{"compound": "the gas-phase reaction HfF4(NH2Me) → HfF4 + MeNH2", "method": "PBE0-D3(BJ)", "reactant Hf-N distance to the leaving group [angstrom]": 2.406, "total WMBO to the leaving ligand": 0.32, "relaxed force constant (1/compliance constant) of the scissile bond [N/m]": 91, "net Bader charge on the leaving group in the reactant [e]": 0.10, "bond snapping energy (electronic, unrelaxed fragments) [kJ mol⁻¹]": 139}
{"compound": "gas-phase reaction Hf(NMe2)(OiPr)3 → Hf(OiPr)3 + NMe2", "method": "PBE0-D3(BJ)", "reactant Hf-N distance to the leaving group [angstrom]": 2.031, "total WMBO to the leaving ligand": 0.94, "relaxed force constant (1/compliance constant) of the scissile bond [N/m]": 313, "net Bader charge on the leaving group in the reactant [e]": -0.61, "bond snapping energy (electronic, unrelaxed fragments) [kJ mol⁻¹]": 398}